r2SCAN predicts that an In$_{2}$GeS(211) slab (I-42d) has a surface energy γ of 0.6 J/m².